Computed values

Compound, Space group, System, Theory, Remark, Substitutional energy [eV]
IrY2Si2, C2/m, "Ni_Si (next to 1 Ir, 1 Si and 7 Y), site fraction 1/12", HSE06, doubtful: it includes the strain energy of another functional's geometry, 1.20